DFT results

Within r2SCAN+rVV10 on rescaled r2SCAN geometries, interstitial C in WN [Pm-3m] (most stable site, C next to 6 W, C taken from diamond) (remark: not checked against measurements) is found to have a heat of solution without zero-point correction of 0.15 eV. Within DFT-r2SCAN, Sb on Ti's site in TiSi2 [Fddd] (rich limits set by the pure elements or spontaneous vacancies, ignoring other compounds) (remark: not checked against measurements) is found to have a defect formation energy of dissolved Sb, Ti-rich chemical potentials, bulk Sb reference of 5.62 eV and a defect formation energy of dissolved Sb, Si-rich chemical potentials, bulk Sb reference of 4.03 eV. Within DFT-r2SCAN, a substitutional Ti impurity at the Ta site in TaN [P-62m] (the lowest of the inequivalent sites) (remark: not checked against measurements; may not be converged with the cell's size) is found to have a solution energy of Ti relative to bulk Ti and bulk Ta of -1.47 eV. Within RPBE on rescaled r2SCAN geometries, interstitial Cl in TaB2 [P6/mmm] (most stable site, Cl next to 1 B, Cl taken from Cl2 gas) (remark: not checked against measurements; the real crystal is probably full of vacancies, unlike this ideal one; the small cell strains the interstitial, raising its energy) is found to have a heat of solution without zero-point correction of 11.06 eV and an energy of dissolution (r2SCAN ZPVE included) of 11.13 eV. Interstitial S in TaSi2 [P6_222] (most stable site, S taken from H2S with release of H2) was studied in r2SCAN+rVV10 on rescaled r2SCAN geometries (remark: not checked against measurements), where its heat of solution without zero-point correction equals 5.28 eV and its energy of dissolution (r2SCAN ZPVE included) equals 5.20 eV.